We ran harmonic transition-state theory on r²SCAN+rVV10//rev-vdW-DF2 on the elementary step C2H5* + O* → CH3CH* + OH* on Ir(211) (remark: the same calculation in rev-vdW-DF2 missed its lab check on barriers) and found that its log10 of the forward rate constant in s⁻¹ (200 °C, per site at unit coverages) is -4.1, its log10 of the forward rate constant in s⁻¹ (300 °C, per site at unit coverages) is -1.0, its log10 of the forward rate constant in s⁻¹ (400 °C, per site at unit coverages) is 1.2 and its log10 of the backward rate constant in s⁻¹ (300 °C, per site at unit coverages) is -3.1. We ran harmonic transition-state theory on rev-vdW-DF2 on acetylacetonate dissociation into CH3CCHC(CH3)O and O on the Al/Ni-terminated (110) surface of NiAl (acac: acetylacetonate) (remark: this method missed its lab check on barriers) and found that its log10 of the forward rate constant in s⁻¹ (200 °C) is 5.8, its log10 of the forward rate constant in s⁻¹ (300 °C) is 6.7, its log10 of the forward rate constant in s⁻¹ (400 °C) is 7.4 and its log10 of the backward rate constant in s⁻¹ (300 °C, per site at unit coverages) is 7.2.